{"compound": "Pd6AgSb", "space_group": "P4/mmm, No. 123", "method": "DFT-r2SCAN", "DOS at the Fermi level [per eV per atom]": 0.72}
{"compound": "MgInGa", "space_group": "F-43m, No. 216", "method": "DFT-r2SCAN", "DOS at the Fermi level [per eV per atom]": 0.20}